loss of one H atom from adsorbed (CH₃)₂NNH₂ to the Ru(0001) surface, leaving CH₃N(CH₂)NH₂* and H*, at a CO precoverage of 9.8 per nm², A = 1.02 nm² / harmonic transition-state theory on RPBE//rev-vdW-DF2 (remark: the layer rearranges into a higher form than its reference, and a lower one may exist; any barrier to entering the layer is left out; may be too fast, as any rise to the separated fragments isn't counted) / log10 of the reactive sticking coefficient at 300 °C, neglecting site blocking by the layer -20.4